Simulation summary

compound & system & functional & remark & molecular adsorption energy (negative if bound) [eV] \\
\hline
bare tungsten(110) & WCl5 adsorbed on a full inhibitor layer of bis(dimethylamino)dimethylsilane (bound by SiMe2(NMe2)2 → SiC4H12N* + C2H6N*; 1.3 per nm²), less one molecule per cell,, simulation cell cross-section 1.48 nm² & optB88-vdW//r²SCAN+rVV10 & not checked against measurements & -5.81 \\
dehydrated a-SiO$_2$ (1.4 free OH nm⁻², strained and exposed Si) & MoO2Cl2 adsorbed on a full inhibitor layer of aniline (bound by aniline → C6H6N* + H*; 1.4 per nm²), less one molecule per cell,, simulation cell cross-section 1.45 nm² & HSE06-D3(BJ)//r²SCAN+rVV10 & not checked against measurements; its electronic state is in doubt; one patch of a glass that a learned potential made; the slab has a lower form & -0.75 \\
bare ruthenium(0001) & methoxo(methyl)bis(methylcyclopentadienyl)hafnium adsorbed on a full inhibitor layer of bis(dimethylamino)dimethylsilane (bound by SiMe2(NMe2)2 → SiC6H17N2* + ½ H2; 1.9 per nm²), simulation cell cross-section 1.57 nm² & optB88-vdW//r²SCAN+rVV10 & not checked against measurements & -1.01 \\
amorphous Si$_3$N$_4$ with 4.3 NH$_2$ and 4.3 NH per 100 Å² of surface & HfCl4 adsorbed on a full inhibitor layer of pivalic acid (bound by tBuCOOH + NH2* → C5H9O2* + NH3; 3.4 per nm²), less one molecule per cell,, simulation cell cross-section 1.16 nm² & HSE06-D3(BJ)//r²SCAN+rVV10 & not checked against measurements; one patch of a glass that a learned potential made; the slab has a lower form & -1.48 \\